Calculations on CdSr2As2 (space group Pmmn) with DFT-HSE06 yield a computed lowest direct bandgap of 1.10 eV, a theoretical density of 5.01 g/cm³ and an energy above the convex hull of competing phases of 53 meV/atom. Calculations on BaLiP (space group P63/mmc) with DFT-HSE06 yield a computed lowest direct bandgap of 1.68 eV, a theoretical density of 3.82 g/cm³ and an energy above the convex hull of competing phases of -46 meV/atom. With DFT-r2SCAN, we obtain for MoMgO4 (space group P-43m) a theoretical density of 3.81 g/cm³ and a cohesive energy of 5.50 eV/atom. Calculations on CuZrSi (space group Pnma) with r²SCAN+rVV10 yield a theoretical density of 6.61 g/cm³, an energy above the convex hull of competing phases of -33 meV/atom, a cohesive energy of 5.70 eV/atom and a Fermi-level density of states of 0.39 per eV per atom. Calculations on ZrNBr (space group Pmmn) with the Wannier-Mott model (on r²SCAN's masses and permittivity) yield an exciton binding energy in the hydrogenic Wannier model of 0.172 eV and an a_exc (Wannier-Mott) of 8.1 angstrom. With DFT-r2SCAN, we obtain for LiOs2Be7Si2 (space group R3m) a lowest principal value of ρ_e-ph at 300 K from the r2SCAN functional of 23.37 μΩ-cm, a r2SCAN electrical resistivity anisotropy ratio (max/min) of 1.03, a phonon-limited resistivity at 77 K from the Ziman formula (r2SCAN) of 2.00 μΩ-cm, a relative temperature coefficient of the electron-phonon resistivity, d(ln ρ)/dT, at 300 K of 0.476 % per K, an electron transport lifetime τ_tr at 300 K (Drude model, r2SCAN) of 13.2 fs and an unscreened plasma frequency ω_p from the r²SCAN functional of 3.94 eV. Calculations on NaSbP2Se6 (space group P21) with DFT-r2SCAN yield a computed band-gap energy of 2.0 eV. With r²SCAN+rVV10, we obtain for HgSrNa2Sb2 (space group P21/m) a theoretical density of 5.47 g/cm³, an energy above the convex hull of competing phases of 13 meV/atom, a cohesive energy of 2.45 eV/atom and a Fermi-level density of states of 0.02 per eV per atom. With DFT-HSE06, we obtain for B1 LaP a computed band-gap energy of 0.1 eV. With DFT-HSE06, we obtain for TaTiInO6 (space group Pc) a computed lowest direct bandgap of 4.16 eV, a theoretical density of 6.91 g/cm³ and an energy above the convex hull of competing phases of 56 meV/atom. With r²SCAN+rVV10, we obtain for RhSi (space group Pnma) a computed band-gap energy of 0.0 eV. Calculations on CdSrAsH (space group P4/nmm) with DFT-r2SCAN yield an enthalpy of formation of -0.7 eV/atom. With r²SCAN+rVV10, we obtain for SnP2O4F5 (space group I4/m) a net spin moment of 0.0 Bohr magnetons per atom. With DFT-r2SCAN, we obtain for perite BiPbO2Cl an ε(0) of 27. Calculations on HfLiF5 (space group C2/c) with DFT-r2SCAN yield an atomic volume of 15 Å^3/atom. Calculations on CsSnBrCl2 (space group P21/c) with r²SCAN+rVV10 yield a theoretical density of 3.82 g/cm³, an energy above the convex hull of competing phases of 1 meV/atom and a cohesive energy of 3.27 eV/atom. With DFT-r2SCAN, we obtain for V14RuAs (space group Pm-3m) an atomic volume of 13 Å^3/atom. With DFT-r2SCAN, we obtain for K2Y2As2O (space group I4/mmm) a theoretical density of 3.81 g/cm³, an energy above the convex hull of competing phases of 40 meV/atom and a cohesive energy of 4.40 eV/atom. With DFT-r2SCAN, we obtain for AuMg2Li (space group P63/mmc) a width of the photon-energy interval showing hyperbolic behaviour of 0.00 eV, a CIE 1976 a,b chroma of 2, a CIELAB L* of 83, an a* of -2, a CIELAB yellow-blue coordinate b* of -1 and a minimum principal-axis plasma energy ħω_p,min of 6.09 eV. With r²SCAN+rVV10, we obtain for ZrGeTe3Se (space group Pmn21) a net spin moment of 0.0 Bohr magnetons per atom. Calculations on Li2GeO3 (space group P61) with DFT-r2SCAN yield a clamped-ion dielectric permittivity ε(∞) of 2.87, a frequency of the softest optical mode at the Brillouin-zone center of 80 cm-1, an ω_max(Γ) with LO–TO splitting of 874 cm-1 and a mean infrared-active phonon frequency of 339 cm-1. With r²SCAN with independent particles and G0W0's gap, at long wavelengths, we obtain for Ta4Sn4SrO15 (space group P-3m1) (gap: G0W0, wavelength: 285, thickness: 500) a static refractive index in the independent-particle approximation of 2.19 and an IPA birefringence Δn(0) in the static limit of 0.119. Calculations on NdAuAs2 (space group Cmme) (element: Au) with DFT-r2SCAN yield an average screening-induced shift of the gold 4f7/2 level of 0.07 eV. With DFT-PBEsol, we obtain for SrRhP (space group P-6m2) an enthalpy of formation of -0.9 eV/atom.